Simulation summary

According to DFT-r2SCAN, Ta at an interstitial site (Taᵢ) in Si₂CN₄ (space group Aea2) has a Bader charge on Ta for defect charge state q = +4 of 2.33 e, a Bader charge on Ta for defect charge state q = +3 of 2.43 e, a Bader charge on Ta for defect charge state q = +2 of 2.09 e, a Bader charge on Ta for defect charge state q = +1 of 2.19 e, a Bader charge on Ta for defect charge state q = -1 of 2.11 e and a Bader charge on Ta for defect charge state q = -3 of 2.13 e.